Computed values

## Zn$_{2}$SeTe (space group No. 156)
Stillinger-Weber (force field) results
V/N: 25.6 Å3/atom